Calculations on Cu diffusion along the (21-31) twin boundary in hcp Ru with DFT (PBEsol) (remark: the same calculation in r2SCAN missed its lab check) yield a vacancy-mediated migration barrier of substitutional Cu on Ru sites along [1̄21̄3̄], as an Cu–vacancy pair of 1.79 eV, a migration barrier of the pair of substitutional Cu and a vacancy on Ru sites (in the plane, perpendicular to [-12-1-3]) of 1.79 eV, a Cu interstitial/interstitialcy migration energy, [1̄21̄3̄] direction of 1.43 eV and a migration barrier of the Cu interstitial or interstitialcy (in the plane, perpendicular to [-12-1-3]) of 1.98 eV.